DFT results

rhombohedral LaAlO3 [R-3c], interstitial N | r2SCAN | distance from the N atom to its nearest neighbour, O (charge +3) 1.39 Å | distance from the N atom to its nearest neighbour, O (charge +2) 1.36 Å | distance from the N atom to its nearest neighbour, O (charge +1) 1.46 Å | distance from the N atom to its nearest neighbour, O (charge 0) 1.34 Å | distance from the N atom to its nearest neighbour, O (charge -1) 1.43 Å